Computed values

Crystal  Case  Theory  Remark  Infrared band strength per cell for out-of-plane polarisation [km/mol]
SiO2(101) (α-cristobalite, 4.9 single silanols/nm²)  band of the Si-O stretch of OH bonded to Si (mixed with the motion of the slab's own bonds; 2 modes per cell) at the reacting site after the step O-H* + SiH2I2 → O-SiH2I* + HI, 1.6 nm² per periodic cell  r²SCAN+rVV10  not checked against measurements; the product may have lower forms  64